Simulation summary

- Rh$_{3}$AsO$_{12}$P$_{2}$ in Cmcm: DFT-r2SCAN net magnetic moment μ 0.0 μB per atom
- HfLiNaCs2O4 in P-1, no. 2: DFT-HSE06 volume per atom 20 Å^3/atom
- Sc$_{2}$PS in P4/mmm: DFT-r2SCAN r.m.s. velocity on the Fermi surface 7.10 10⁵ m/s, plasma frequency for light polarized along a 4.89 eV, plasma frequency along the b axis 4.89 eV, plasma frequency ω$_{p}$ along c 5.14 eV
- X2-scandium oxyorthosilicate in C2/c: DFT-r2SCAN ΔE$_{f}$ -3.6 eV per atom
- dinickel silicide in Pnma, (210) surface, NSP calculation: DFT-r2SCAN workfunction 5.0 eV [experiment: Ni2Si (Pnma): work function = 4.94 eV]
- SrNi2Ge in R-3m: DFT-r2SCAN volume per atom 19 Å^3/atom
- Ca2YCu2Si2S in R-3m: DFT-r2SCAN density ρ 3.90 g/cm³, energy relative to competing phases 42 meV atom⁻¹, E$_{coh}$ per atom 4.57 eV per atom, electronic DOS g(E$_{F}$) 0.22 per eV per atom
- GaMg$_{2}$SbTe$_{2}$ in P3m1: G0W0 with spin-orbit coupling calculated energy band gap 1.1 eV
- 2H-chromium disulfide in P6$_{3}$/mmc: HSE06+D3 calculated minimum vertical gap between the valence and conduction bands 1.08 eV, density ρ 3.94 g/cm³, energy relative to competing phases 358 meV atom⁻¹
- Cs7Ag4 in C2/m: DFT-PBEsol modulus of rigidity 2 GPa, elastic modulus (E) 6 GPa
- α-GeSe in Pnma: HSE06, on the structure from r²SCAN+D4, of the electrons alone, at long wavelengths HSE06-calculated refractive-index anisotropy Δn 0.204, refractive index from the HSE06 hybrid functional 3.431 [experiment: refractive index = 4.25 (at 589 nm)]
- CaZn2As2 in P-3m1, temperature: 600, bands: hse06, carriers: electrons, doping: 19: strained cells' levels (r²SCAN, without spin-orbit coupling) deformation potential constant E$_{1}$ for electrons 6.7 eV
- TaTl$_{3}$S$_{2}$ in P$\bar{6}$m2: r²SCAN+rVV10 volume per atom 24 Å^3/atom
- Al$_{5}$Ba$_{2}$RbSi$_{3}$O$_{16}$ in P1, (011) surface: DFT-r2SCAN (remark: may be polar) specific surface energy 1.3 J/m^2
- La$_{2}$SrSi$_{2}$S$_{2}$ in R$\bar{3}$m: DFT-r2SCAN bulk modulus K 70 GPa
- Cd2SbAs in P21/c: DFT-HSE06 calculated minimum vertical gap between the valence and conduction bands 0.48 eV